[r2SCAN] orthorhombic copper thiophosphate (space group Pmn2_1): valence-band separation Ev1 − Ev2 = 0.00 eV
[r2SCAN+rVV10] cubic Fr2TlSbI6 (space group Fm-3m): valence-band separation Ev1 − Ev2 = 1.56 eV
[r2SCAN] monoclinic BaReO4F (space group C2/m): valence-band separation Ev1 − Ev2 = 0.00 eV
[r2SCAN+rVV10] monoclinic C6H6S6 (space group P2_1/c): valence-band separation Ev1 − Ev2 = 0.00 eV
[r2SCAN+rVV10] monoclinic Rb2CeCu2Se4 (space group C2/m): valence-band separation Ev1 − Ev2 = 0.23 eV
[r2SCAN] Li3HoEr2Se6 (space group C2/m): valence-band separation Ev1 − Ev2 = 0.00 eV
[r2SCAN] lomonosovite (Na5Ti2Si2O9(PO4)): valence-band separation Ev1 − Ev2 = 0.02 eV
[r2SCAN+rVV10] orthorhombic tetraindium tritelluride (space group Pnnm): valence-band separation Ev1 − Ev2 = 0.20 eV
[r2SCAN] triclinic Na8P8O24·6H2O (space group P-1): valence-band separation Ev1 − Ev2 = 0.02 eV
[r2SCAN] orthorhombic aluminium oxide (space group Pbca): valence-band separation Ev1 − Ev2 = 0.00 eV
[r2SCAN+rVV10] trigonal Cs3At2Br (space group P-3m1): valence-band separation Ev1 − Ev2 = 0.00 eV
[r2SCAN+rVV10] monoclinic CsSc2Cl7 (space group P2_1/m): valence-band separation Ev1 − Ev2 = 0.00 eV
[r2SCAN] YAl3O6 (space group C2/c): valence-band separation Ev1 − Ev2 = 0.25 eV
[r2SCAN] tetragonal Cs2CaH2F2 (space group I4/mmm): valence-band separation Ev1 − Ev2 = 0.45 eV
[r2SCAN+rVV10] Ra2NF (space group R-3m): valence-band separation Ev1 − Ev2 = 0.17 eV
[r2SCAN] orthorhombic perovskite sodium antimonate: valence-band separation Ev1 − Ev2 = 0.00 eV
[r2SCAN] orthorhombic LiPmGeO4 (space group Pbcn): valence-band separation Ev1 − Ev2 = 0.00 eV
[r2SCAN] monoclinic Rb3TbDy2O6 (space group C2/m): valence-band separation Ev1 − Ev2 = 0.00 eV
[r2SCAN] trigonal Li2CaNiH8 (space group P-3m1): valence-band separation Ev1 − Ev2 = 2.52 eV
[r2SCAN] tetragonal KAuO (space group I4/mmm): valence-band separation Ev1 − Ev2 = 0.50 eV
[r2SCAN+rVV10] triclinic C11H12O6 (space group P-1): valence-band separation Ev1 − Ev2 = 0.06 eV
[r2SCAN+rVV10] orthorhombic NaLiPo (space group Pnma): valence-band separation Ev1 − Ev2 = 0.03 eV
[r2SCAN] monoclinic Ca2Ge3O8 (space group C2/m): valence-band separation Ev1 − Ev2 = 0.15 eV
[r2SCAN+rVV10] monoclinic ordered Rb0.25K0.25Na0.5I (space group P2/m): valence-band separation Ev1 − Ev2 = 0.00 eV